{"formula": "SiO2(101) (α-cristobalite, single SiOH: 4.9 nm⁻²)", "case": "surface O atom (bonded to Si, and to Hf of the adsorbate; 0.3 Å below the adsorbate-free surface's top heavy atom) beside the adsorbed product of the step O-Hf(OEt)3* → O-HfH(OEt)2* + MeCH=O (earlier: Hf(OEt)4 monomer binds at O-H and loses OEt as EtOH), surface coverage 0.61 nm⁻²", "xc": "HSE06 ΔSCF on r²SCAN+rVV10 geometries", "remark": "its lab check passed, but had no case like this; the product may have lower forms", "core-level O 1s binding energy (from the vacuum level of the adsorbate-free surface, calibrated to one measured line) [eV]": 536.72, "core-level O 1s binding-energy shift (relative to the substrate's own line) [eV]": -1.23}
{"formula": "clean (001)-oriented monoclinic HfO2 surface", "case": "surface O atom (bonded to 4 Hf; 2.7 Å below the adsorbate-free surface's top heavy atom) beside intact adsorbed MoF6, surface coverage 0.95 nm⁻²", "xc": "HSE06 ΔSCF on r²SCAN+rVV10 geometries", "remark": "its lab check passed, but had no case like this; the surface is metastable, as it has a lower form; partly dissociated, with a bond stretched by over 18%; at best metastable, as a reacted form is lower; a bond of the surface opens", "core-level O 1s binding energy (from the vacuum level of the adsorbate-free surface, calibrated to one measured line) [eV]": 536.10, "core-level O 1s binding-energy shift (relative to the substrate's own line) [eV]": 0.06}